First-principles data

MnS (manganese sulfide) (No. 225), Cr replacing Mn, dopant: Cr, 12.5% | DFT (PBE) (remark: not the ground state) | DOS near E_F (about ±0.4 eV) 0.555 states/eV per atom | degree of spin polarisation around E_F -15.02 % | net spin magnetic moment per cell 33.49 Bohr magnetons | largest atomic spin magnetic moment 4.121 Bohr magnetons
Pb3SSe2 (Immm), (001) surface, 19.2 Å film | DFT (r2SCAN) | IP 4.6 eV
Fe3CoPdNi (Amm2) | DFT (PBE) | net magnetic moment μ 1.8 Bohr magnetons per atom
LiZrNbCu (Pmm2), (010) surface, 19.5 Å film | DFT (r2SCAN) | work function 3.9 eV
Al4NiCoRu2 (No. 166), Mo replacing Ru, on 1 of 8 sublattice sites | PET-OMat-S (machine-learned potential) | ΔE_sub 2.1 eV
(10-10) wurtzite cadmium selenide surface (No. 186), 3.7 Å thick film | hybrid DFT (HSE06) | calculated smallest direct gap 2.640 eV; vs experimental value: bulk CdSe (P63mc): band gap 1.7 eV (300 K)
GaAs (gallium arsenide), neutral As interstitial, supercell size: 32 atoms, chemical potential limit: As-rich | PW91 (remark: doubtful: it includes the strain energy of another functional's geometry) | formation energy E_f 3.7 eV
(0001) β-germanium nitride surface, 4.6 Å thick film | DFT (PBEsol) | IP 6.1 eV
CuAu-ordered GaAs0.5P0.5 (No. 115) | PBE+D3(BJ) | cell volume per atom 22 Å^3/atom
BN (boron nitride), neutral B vacancy defect in a sheet, supercell size: 32 atoms | DFT (r2SCAN) | EA 5.9 eV
Sc2BC2, (110)-cut slab, around 9 Å in thickness | DFT (PBEsol) | work function 3.4 eV
Bi2Sb2Se3Te3 (No. 8), two-dimensional (2D) nanosheet, 1 layer thick | DFT (PBEsol) (remark: doubtful) | IP 5.6 eV